According to PBEsol, CsAuZnTe2 (Cmme) has an energy of formation of -0.54 eV/atom. At the r²SCAN level, PtCuS2 (Pmna, No. 53) shows an energy of formation of -0.41 eV/atom.